Simulation summary

Within DFT (LDA), a 2D sheet of antimony(III) sulfide (Sb₂S₃) (uniaxially strained by +1.2% along a shortest lattice vector) is found to have an E_vac − E_VBM of 5.80 eV.